At the DFT-r2SCAN level, the (10-10) face of BaPdAg2In4 (R-3m) (film thickness 6.7 Å) shows an average nearest-neighbor distance of 2.871 Å, a slab thickness between the outermost nuclei of 6.593 Å and a minimum interatomic distance of 2.635 Å.
According to HSE12s, the (001) face of FeAs4 (C2/m) (film thickness 9.3 Å) has a vacuum work function of 5.1 eV.
According to DFT-r2SCAN, Ir4Sb3AsS4 (R3) has a heat of formation of -0.6 eV per atom.
According to DFT-r2SCAN, a neutral Zn-on-Si antisite (Zn(Si)) in Y3PdZn3Si2 (P31m) (27-atom cell, μi = μi(pure element)) has an E_f of 1.1 eV.
At the r2SCAN-L level, Zr2PdPtIn4 (P4/mmm) (remark: doubtful: it includes the strain energy of another functional's geometry) shows a mixing energy relative to ZrPdIn2 and ZrPtIn2 in the P4/mmm structure of -6.333 meV per atom.
At the DFT-r2SCAN level, ZrTi5Ge3 (Amm2) shows a heat of formation of -0.6 eV per atom.
At the HISS level, the (001) surface of SiGe (P4122) (6.9 Å film, hydrogen-capped) shows a calculated minimum vertical band gap of 2.858 eV.
According to DFT-HSE06, BaSr3O4 (Amm2) has an average distance from Sr to its 4 nearest neighbors of 2.429 Å.
At the DFT-PBEsol level, an Au-for-Pd substitution (Au(Pd)) in ScPdP (P31m) (sublattice concentration 1/9) shows a substitutional energy of 1.1 eV.
At the r2SCAN+rVV10 level, a neutral vacant Ta site (Va(Ta)) in Ta2TiO6 (P42/mnm) (36-atom cell, μi = μi(pure element)) shows an E_f of 1.4 eV.
At the DFT-r2SCAN level, a (010) surface slab of In5P4Sb (around 11 Å thick, {110} surface in the parent cubic setting, substitutional As on the outermost P sites) shows a VBM depth below vacuum of 4.7 eV.
According to DFT-PBEsol, the (100) surface of Y3Ag8 (C2/m) (9.1 Å film) has a specific surface energy of 1.2 J/m^2.